Crystal & Case & Theory & Effective coordination number of Sn & Average bond length l$_{av}$ of Sn [angstrom] & Effective coordination number of Zr & Average bond length l$_{av}$ of Zr [angstrom] & Effective coordination number of O & Average bond length l$_{av}$ of O [angstrom] \\
\hline
ZrO$_2$ in the antipolar Pbca structure with a cation-site Sn doping level of 6.25% & epitaxially strained to the (111) plane of the polar phase at 0% biaxial strain, in its own lowest-energy orientation, single Zr$_{30}$Sn$_2$O$_{64}$ SQS & r2SCAN+rVV10 & 6.9 & 2.134 & 6.8 & 2.152 & 3.5 & 2.149 \\